Calculated properties

## bare Pt(111) substrate, ordered monolayer of the phosphonic acid C6H7O3P (R-PO(OH)2 → RPO3* + H2, R = phenyl), coverage 3.75 molecules nm⁻², 1 per surface cell
optB88-vdW on rev-vdW-DF2 geometries results
remark: not checked against measurements
average reaction energy per adsorbate (uncoated surface and gas as reference, negative = favourable): -0.31 eV

## unfunctionalized MgO(100), ordered monolayer of the alcohol C8H18O (R-OH → RO* + H*, R = octyl, H* on a surface anion), coverage 3.79 molecules nm⁻², 1 per surface cell
rev-vdW-DF2 results
remark: not checked against measurements; protons moved, so the layer isn't quite the equation's product
average reaction energy per adsorbate (uncoated surface and gas as reference, negative = favourable): -1.26 eV
reaction energy per unit area relative to the uncoated surface and gas-phase molecules (negative = favorable): -4.8 eV/nm²

## unfunctionalized AlN(10-10), ordered monolayer of the phosphonic acid C2H7O3P (R-PO(OH)2 → RPO3H* + H*, R = ethyl, H* on a surface anion), coverage 2.59 molecules nm⁻², 2 per surface cell
optB88-vdW on rev-vdW-DF2 geometries results
remark: not checked against measurements; protons moved, so the layer isn't quite the equation's product
average reaction energy per adsorbate (uncoated surface and gas as reference, negative = favourable): -6.81 eV

## bare Cu(100) substrate, ordered monolayer of C6H6O (R-OH → RO* + ½ H2, R = phenyl), coverage 4.51 molecules nm⁻², 2 per surface cell
optB88-vdW on rev-vdW-DF2 geometries results
remark: not checked against measurements
average reaction energy per adsorbate (uncoated surface and gas as reference, negative = favourable): -0.96 eV

## bare Ag(111) substrate, ordered monolayer of the phosphonic acid C11H25O3P (R-PO(OH)2 → RPO3H* + ½ H2, R = undecyl), coverage 3.97 molecules nm⁻², 2 per surface cell
r2SCAN+rVV10 on rev-vdW-DF2 geometries results
remark: not checked against measurements
average reaction energy per adsorbate (uncoated surface and gas as reference, negative = favourable): -2.24 eV
work function of the bare surface: 4.55 eV

## bare Ir(111) substrate, ordered monolayer of the phosphonic acid C12H24F3O3P (R-PO(OH)2 → RPO3H* + ½ H2, R = 12,12,12-trifluorododecyl), coverage 3.14 molecules nm⁻², 1 per surface cell
BEEF-vdW on rev-vdW-DF2 geometries results
remark: not checked against measurements; a thicker slab probably binds a little more strongly
average reaction energy per adsorbate (uncoated surface and gas as reference, negative = favourable): -1.71 eV

## bare Ni(111) substrate, ordered monolayer of the phosphonic acid C8H19O3P (R-PO(OH)2 → RPO3H* + ½ H2, R = octyl), coverage 3.85 molecules nm⁻², 1 per surface cell
rev-vdW-DF2 results
remark: not checked against measurements
average reaction energy per adsorbate (uncoated surface and gas as reference, negative = favourable): -1.96 eV
reaction energy per unit area relative to the uncoated surface and gas-phase molecules (negative = favorable): -7.5 eV/nm²
work function of the bare surface: 5.37 eV

## unfunctionalized NiAl(110), ordered monolayer of the carboxylic acid C12H22O2 (R-COOH → RCOO* + ½ H2, R = undec-10-enyl), coverage 4.33 molecules nm⁻², 1 per surface cell
rev-vdW-DF2 results
remark: not checked against measurements
average reaction energy per adsorbate (uncoated surface and gas as reference, negative = favourable): -2.36 eV
reaction energy per unit area relative to the uncoated surface and gas-phase molecules (negative = favorable): -10.2 eV/nm²
work function of the bare surface: 4.95 eV

## unfunctionalized RuAl(110), ordered monolayer of the phosphonic acid C6H2F5O3P (R-PO(OH)2 → RPO3H* + ½ H2, R = pentafluorophenyl), coverage 3.99 molecules nm⁻², 2 per surface cell
optB88-vdW on rev-vdW-DF2 geometries results
remark: not checked against measurements; r2SCAN+rVV10's magnetism here may be an artefact
average reaction energy per adsorbate (uncoated surface and gas as reference, negative = favourable): -2.67 eV

## bare Rh(111) substrate, ordered monolayer of the carboxylic acid C11H5F17O2 (R-COOH → RCOO* + ½ H2, R = 1H,1H,2H,2H-perfluorodecyl), coverage 2.68 molecules nm⁻², 1 per surface cell
BEEF-vdW on rev-vdW-DF2 geometries results
remark: not checked against measurements
average reaction energy per adsorbate (uncoated surface and gas as reference, negative = favourable): -1.46 eV
work function of the bare surface: 5.36 eV

## uncovered (110) surface of TiO2 with the rutile structure, ordered monolayer of the thiol C11H24S (R-SH → RS* + H*, R = undecyl, H* on a surface anion), coverage 3.49 molecules nm⁻², 2 per surface cell
rev-vdW-DF2 results
remark: not checked against measurements; sensitive to the slab's thickness; protons moved, so the layer isn't quite the equation's product
average reaction energy per adsorbate (uncoated surface and gas as reference, negative = favourable): -1.63 eV
reaction energy per unit area relative to the uncoated surface and gas-phase molecules (negative = favorable): -5.7 eV/nm²

## diamond(111) fully terminated by H, one H per top-layer C atom, ordered monolayer of the alkyne C6H10 (C-H* + R-C≡CH → C-CH=CHR*, R = butyl), coverage 3.65 molecules nm⁻², 1 per surface cell
optB88-vdW on rev-vdW-DF2 geometries results
remark: not checked against measurements
average reaction energy per adsorbate (uncoated surface and gas as reference, negative = favourable): -1.58 eV